First-principles data

[band alignment in G0W0 (on r2SCAN's bands)] K3SbS3 (space group P213), (100) surface (remark: about 0.7 eV less on a face of like energy): height of the G0W0 conduction band minimum above the proton reduction level at pH 7 = 3.04 eV
[band alignment in G0W0 (on r2SCAN's bands)] Ca3Ga2N4(101) surface (space group C2/c, No. 15) (remark: about 1.2 eV more on a face of like energy): height of the G0W0 conduction band minimum above the proton reduction level at pH 7 = 3.38 eV
[band alignment in G0W0 (on r2SCAN's bands)] Cd2Ta2O7 (space group Fd-3m), (110) surface, against: water (remark: a learned potential puts a cut that couldn't be used 0.35 J/m² lower): height of the G0W0 conduction band minimum above the proton reduction level at pH 7 = 1.58 eV, depth of the G₀W₀ valence band maximum below the water oxidation level at pH 7 = 1.04 eV, limiting overpotential available for photocatalytic splitting of neutral water from G_0W_0 band edges = 1.04 eV